Simulation summary

According to optB88-vdW, SbTaCl8 (Cmmm, No. 65) has an average electron effective mass of 0.57 m0.